First-principles data

1. orthorhombic Al$_2$BiLaO$_6$ (Imm2), +3% uniaxial strain parallel to [100]: HSE06 maximum first-shell bond length around bismuth 3.069 Å, mean strain normal to the load axis -0.500 %
2. tetragonal CaCu$_2$In (P4/mmm): PET-OMAD-S (machine-learned potential) cell volume per atom 18.5 Å3/atom
3. trigonal HfN$_2$Zn (P3m1), +1.5% uniaxial strain parallel to [0001]: rev-vdW-DF2 cell volume per atom 12.2 Å3/atom
4. monoclinic ordered CsRbAuAs$_{0.5}$P$_{0.5}$ (Pm): PET-MAD-S 1.6 (machine-learned potential) cell volume per atom 34.3 Å3/atom